| formula | space group | case | method | remark | defect formation energy [eV] |
|---|---|---|---|---|---|
| zinc-blende silicon carbide | - | neutral He_i defect, supercell of 54 atoms, under silicon-rich conditions | r2SCAN+rVV10 | doubtful: it includes the strain energy of another functional's geometry | 3.02 |
| C49 HfSi2 | Cmcm | neutral Si vacancy (next to 6 Hf and 2 Si), 30-atom cell, Hf-rich | optB86b-vdW | doubtful: it includes the strain energy of another functional's geometry | 0.00 |
| dinickel phosphide (Ni2P) | P31m | neutral V_Ni defect (4-fold site), supercell of 27 atoms, under phosphorus-rich conditions | DFT (r2SCAN) | doubtful: it includes the strain energy of another functional's geometry | 0.27 |
| CoMnNi3Pt3 | P-4m2 | neutral C_i defect, 32-site supercell, all Δμ = 0 relative to the elemental phases | MACE-MPA-0 (machine-learned potential) | - | 1.14 |
| N3Ti2Zr | I4/mmm | neutral V_Zr defect, 30-site supercell, all Δμ = 0 relative to the elemental phases | DFT-PBE | - | 3.12 |
| cesium lithium sulfate (CsLiSO4) | P6_3 | neutral V_S defect, 28-site supercell, all Δμ = 0 relative to the elemental phases | DFT (LDA) | doubtful: it includes the strain energy of another functional's geometry | 14.03 |
| AsGa3Sb2 | P3m1 | neutral V_Sb defect (site 1 of 2), 24-site supercell, all Δμ = 0 relative to the elemental phases | rVV10 | doubtful: it includes the strain energy of another functional's geometry | 2.08 |
| Hf3S4Se4Ti | P3m1 | neutral V_Se defect (site 3 of 4), 48-site supercell, all Δμ = 0 relative to the elemental phases | MACE-MPA-0+D3(BJ) (machine-learned potential) | - | 2.10 |